{"formula": "TiNiGe₄ (titanium nickel germanide)", "sg": "F222", "xc": "HSE06", "atomic volume [A^3/atom]": 16}